According to r2SCAN, Y2Zr4C3N3 [P-3m1] has a computed VBM–CBM gap of 0.0 eV.
According to r2SCAN, B2 ScZn has a mass density of 4.96 g/cm^3, an E_compound − E_competing phases of -56 meV/atom, a cohesive energy of the solid of 3.16 eV/atom and a D(EF) of 0.75 per eV per atom.